DFT results

ordered Hg0.375Zn0.625Se (No. 156) was studied in PET-OMat-S (machine-learned potential), where its lowest optical phonon at the zone centre (negative if imaginary) equals 17.21 cm⁻¹.